DFT results

PET-MAD-S 1.6+D3(BJ) (machine-learned potential) run on Zr2SSe3 (space group Pmn21) finished: mean atomic volume = 25.1 Å^3/atom
DFT-HSE06 run on orthorhombic Zr3C2 (space group Immm) finished: mean atomic volume = 15.5 Å^3/atom
PET-OMat-S (machine-learned potential) run on cubic ordered AlTe0.75S0.25 (space group Pm-3m) finished: mean atomic volume = 23.6 Å^3/atom
DFT-r2SCAN run on orthorhombic Hf2ZrPd4Si4 (space group Immm) finished: mean atomic volume = 15.9 Å^3/atom
PET-OMAD-S (machine-learned potential) run on tetragonal Sc3Ru2Ir (space group P4/mmm) finished: mean atomic volume = 15.9 Å^3/atom
DFT-PBEsol run on tetragonal Cs3Au2Br (space group P4/mmm) finished: mean atomic volume = 37.1 Å^3/atom
DFT-PBEsol run on rhombohedral Lu6IrO12 (space group R-3) finished: mean atomic volume = 12.6 Å^3/atom
DFT-PBEsol run on hexagonal Mg3Y3RhAgAu (space group P-6) finished: mean atomic volume = 21.7 Å^3/atom
PET-MAD-S 1.6 (machine-learned potential) run on tetragonal ZrZn2Sb (space group I-4m2) finished: mean atomic volume = 18.6 Å^3/atom
DFT-r2SCAN run on hexagonal CsZnAs (space group P-6m2) finished: mean atomic volume = 30.7 Å^3/atom
DFT-PBEsol run on monoclinic LiSrMgSiN3 (space group C2/m) finished: mean atomic volume = 12.3 Å^3/atom
DFT-HSE06 run on Rb2IrO2F4 (space group C2/m) finished: mean atomic volume = 17.3 Å^3/atom
DFT-r2SCAN run on hexagonal Y6Ni3PtAg6 (space group P-6) finished: mean atomic volume = 20.7 Å^3/atom
DFT-PBEsol run on orthorhombic ScNiGa (space group Imma) finished: mean atomic volume = 14.8 Å^3/atom
DFT-PBEsol run on monoclinic Ti2VNb2Cr2 (space group C2/m) finished: mean atomic volume = 14.6 Å^3/atom
DFT-r2SCAN run on cubic Hf6IrPt (space group Pm-3) finished: mean atomic volume = 19.2 Å^3/atom